crystal	system	method	remark	bond length Mo-O [Å]	shortest bond length Mo-Mo [Å]	longest bond length Mo-Mo [Å]	bond length Mo-F (to the adsorbate) [Å]
Mo(110)-(2×1)-O (θ = 1/2, 3-fold hollow sites)	surface Mo atom (bonded to O and 10 Mo, and to F of the adsorbate; 1.1 Å below the adsorbate-free surface's top heavy atom; one of 4 alike) beside the adsorbed product of the step WF6 → WF5* + F*, coverage 0.89 per nm²	r2SCAN+rVV10	the product may have lower forms	2.06	2.54	3.24	2.29